Compound; Symmetry; System; Method; Remark; Valence band maximum below the vacuum level [eV]; lab value
SnPbS2; P4/mmm, No. 123; (110) surface, 8.8 Å slab; HSE06 hybrid DFT; -; 3.89; -
2H-CdI2; -; nanosheet, 4-layer; LAK; -; 6.55; -
beta-Ga2O3; C2/m; (100) surface, 18.2 Å film; WC; -; 7.25; -
InGaPSb; R3m, No. 160; (11-20) surface, 4.3 Å slab; DFT (PBE); -; 5.20; -
ordered Na0.5Li0.5C; Imm2, No. 44; (100) surface, 8.1 Å slab; HSE06@PBE; -; 5.58; -
CdZnS2; P3m1; (11-20) surface, 7.9 Å film; DFT (PBE); -; 6.17; -
ordered Sn0.25Si0.25Ge0.5; I-42d, No. 122; (110) surface, 8.3 Å thick hydrogen-passivated film; DFT (PBEsol); -; 4.56; -
ordered Hg0.5Mg0.5Te; R3m, No. 160; (11-20) surface, 4.6 Å slab; HSE06@PBE; -; 5.90; -
AgAlCl4; C2/m, No. 12; nanosheet, thickness 1 layer; DFT-LDA; -; 6.47; -
GeSiN2O; P2_1, No. 4; (100) surface, 9.6 Å slab; PBE0@PBE; -; 8.14; -
AlSb; F-43m; (110) surface, 4.4 Å film; RPBE+D3; -; 5.05; ionisation energy 5.15 eV (single crystal, (110) face, photoelectric threshold)
InGa2SbAs2; P3m1, No. 156; (11-20) surface, 4.3 Å slab; PBE+D3; -; 5.10; -
chalcopyrite MgSiAs2; I-42d, No. 122; (110) surface, 8.4 Å slab; DFT (PBEsol); -; 5.20; -
Ga2NAs; Pmn21; (100) surface, 5.4 Å film; PBEsol+D3(BJ); -; 5.24; -
2H-WSSe; -; nanosheet, 3-layer; DFT-LDA; doubtful; 5.91; -
ordered Al0.5Ga0.5P; P3m1, No. 156; (11-20) surface, 7.8 Å slab; LAK; -; 6.10; -